Computed values

At the RPBE ΔSCF on r2SCAN+rVV10 geometries level, a surface Ru atom (bonded to 9 Ru, and to Cl and W of the adsorbate; 0.1 Å above the adsorbate-free surface's top heavy atom; one of 2 alike) beside the adsorbed product of the step WCl4* → WCl3* + Cl* (earlier: WCl5 dissociates at its bond to Cl) on clean Ru(0001) surface (adsorbate coverage of 0.99 per nm²) (remark: its lab check passed, but had no case like this; the product may have lower forms) shows a Ru 3d5/2 BE (vs. EF, one-point calibration to experiment) of 279.71 eV and a ΔEB(Ru 3d5/2) relative to the substrate line of -0.29 eV.